We ran PBE on NbV<sub>2</sub>Pd<sub>5</sub>Ni<sub>4</sub> in Pmmn and found that its formation energy is -0.22 eV/atom.

When Al<sub>5</sub>GaSb<sub>6</sub> in P31m is calculated with PBEsol (remark: doubtful: it includes the strain energy of another functional's geometry), the formation energy is -0.11 eV/atom.

We ran vdW-DF-cx on TiSiCSn in R3m (remark: doubtful: it includes the strain energy of another functional's geometry) and found that its formation energy is 0.27 eV/atom.

We ran PBE on Al5PAs2Sb2 in Cm and found that its formation energy is -0.35 eV/atom.

We ran rev-vdW-DF2 on SnPtSSe3 in Pm and found that its formation energy is -0.41 eV/atom.

When Mg2AsBr in P3m1 is calculated with PBE+D3(BJ), the formation energy is -0.81 eV/atom.

When In<sub>4</sub>PAsSb<sub>2</sub> in Cm is calculated with PBE (remark: doubtful: it includes the strain energy of another functional's geometry), the formation energy is -0.16 eV/atom.

Experiment gives K2SnCl6 (Fm-3m) a formation enthalpy of -1518 kJ/mol (single crystal, 298 K). When K2SnCl6 in P21/c is calculated with rSCAN (remark: doubtful: it includes the strain energy of another functional's geometry), the formation energy is -1.70 eV/atom.

When a sheet of TaSe2 is calculated with PBEsol, the formation energy is -0.81 eV/atom.

When Na<sub>2</sub>AuP in Cmcm is calculated with PBE+D3(BJ), the formation energy is -0.47 eV/atom.

When MgZnSe<sub>2</sub> in P3m1 (ordering with P3m1 symmetry, 38% of pairs unlike) is calculated with MACE-MPA-0+D3(BJ) (machine-learned potential), the formation energy is -0.96 eV/atom.

When Si2SeCTe5 in P3m1 is calculated with r2SCAN+rVV10, the formation energy is 0.56 eV/atom.

When Ir3Ni5Ge2Si6 in Pm is calculated with PET-OMat-S (machine-learned potential), the formation energy is -0.48 eV/atom.

We ran PBEsol on AgNbO<sub>3</sub> in Cmcm and found that its formation energy is -1.93 eV/atom.

When HfV<sub>3</sub>Si<sub>8</sub> in Amm2 is calculated with PET-OMAD-S (machine-learned potential), the formation energy is -0.46 eV/atom.

When TiMoN in P3m1 is calculated with PBEsol, the formation energy is -1.00 eV/atom.